{"formula": "a-InGaZnO4 (cooling rate 270 K/ps)", "case": "In atom (bonded to 4 O; 3.57 Å from the defect) at an O vacancy (charge +2; the missing O was bonded to 2 In, 1 Ga and 1 Zn; nearest metals In at 2.3 Å, Zn at 2.5 Å, In at 3.0 Å, Ga at 3.3 Å and Ga at 3.4 Å)", "xc": "HSE06 on r2SCAN geometries", "remark": "such values missed their lab check, which had only other elements; a learned potential made the glass; includes a lasting rearrangement of the glass", "C_Q (e²qQ/h) of ¹¹⁵In [MHz]": -132}